DFT results

r2SCAN run on CsBr₂F₇ [P2₁/c] finished: calculated VBM–CBM gap = 3.23 eV
r2SCAN+U run on Co₃LiNa₄O₈ [C2/m] finished: hole mass 3° off the a-axis = 2.4 mₑ, hole effective mass along the b axis = 6.9 mₑ, valence-band hole effective mass at an angle of 3° to the reciprocal axis c* = 41 mₑ
r2SCAN run on EuNi2As2 [I4/mmm] finished: real permittivity ε′ at 633 nm = -3.4, dielectric loss factor ε″ at 633 nm wavelength = 13
r2SCAN run on Y₃O [P6₃22] (remark: metallic, and in good metals electrons carry most of the heat) finished: electronic thermal conductivity κ_e at 300 K estimated using the Wiedemann-Franz law = 7.5 W/m·K, bulk/shear modulus ratio = 1.73, longitudinal speed of sound = 4.94 km/s, transverse acoustic velocity = 2.82 km/s, Debye-averaged speed of sound = 3.14 km/s, Θ_D = 327 K, κ_min = 0.72 W/m·K
r2SCAN run on YMgNi4Sn2 [R-3m] finished: unscreened plasma energy of the conduction electrons = 5.15 eV, smallest principal value of unscreened ħω_p = 4.48 eV, first (lowest) plasmon energy = 14.47 eV, plasmonic quality factor −ε_1/ε_2 at 633 nm = 0.39, solar absorptance α_s (opaque) = 39 %, VLT (10 nm film) = 38 %
r2SCAN run on La2Pd4Pt2P [I4/mmm] finished: position of the reflectivity dip = 530 nm, reflectance at the dip minimum = 40 %
r2SCAN run on ZnY₃C [Pm3̄m] finished: principal EFG component V_zz at the Y site = -24.2 ×10²¹ V/m², asymmetry parameter η of the Y EFG tensor = 0.00, principal EFG component V_zz at the Zn site = 0.00 ×10²¹ V/m², principal EFG component V_zz at the C site = 0.00 ×10²¹ V/m²
r2SCAN run on PbPt₅Si [P4/mmm] finished: ε_2^inter(3 eV) = 17, ε_2^inter(5 eV) = 7.7
r2SCAN run on AlRu₃Sc₂ [Cmmm] finished: ε_2^inter(0.5 eV) = 66, ε_2^inter(0.75 eV) = 37, ε_2^inter(1 eV) = 30, ε_2^inter(1.25 eV) = 17, ε_2^inter(1.5 eV) = 11, ε_2^inter(2 eV) = 7.4
r2SCAN run on Sn₂Cu₂ScY [P3m1] finished: average interband ε₂ between 800 and 2500 nm = 14
r2SCAN run on RuCo₅ [Amm2] finished: Drude plasma frequency = 5.01 eV, rms band velocity at the Fermi level = 3.71 ×10⁵ m/s, ρ_0 × λ = 8.57 ×10⁻¹⁶ Ω m², ω_p,min = 4.49 eV, largest principal plasma frequency = 5.81 eV, ρλ product along the best axis = 6.94 ×10⁻¹⁶ Ω m²
r2SCAN run on Al₆Cu₆Hf [Immm] finished: principal EFG component V_zz at the Hf site = -3.58 ×10²¹ V/m², asymmetry parameter η of the Hf EFG tensor = 0.19, absolute value of eQV_zz/h at the hafnium nucleus = 292 MHz, maximum hafnium nuclear quadrupole resonance (NQR) frequency = 62.3 MHz